LiTaRuSn (F-43m) by rMS-RPBEl → electron effective mass m* 0.43 m_0